DFT results

With DFT-PBEsol, we obtain for N solute at the bcc Mo Σ13 (431)[-111] STGB (solute coverage 0.99 atoms/nm²) (remark: the same calculation in r2SCAN missed its lab check) a segregation energy from its most stable site in bulk Mo (negative if bound) (most stable site) of -1.65 eV.